First-principles data

amorphous SiO2 with 4.1 OH per nm², bis(cyclopentadienyl)dimethylhafnium adsorbed on a full inhibitor layer of (dimethylamino)trimethylsilane (bound by SiMe3(NMe2) + H* → SiC3H9* + C2H7N; 2.8 per nm²), 1.45 nm² cell
functional: transition-state theory on r2SCAN+rVV10
remark: not checked against measurements; one patch of a glass that a learned potential made; the slab has a lower form; with estimated vibrations
log10 k_des (k_des in s⁻¹) for desorption of the intact molecule at 150 °C: 12.2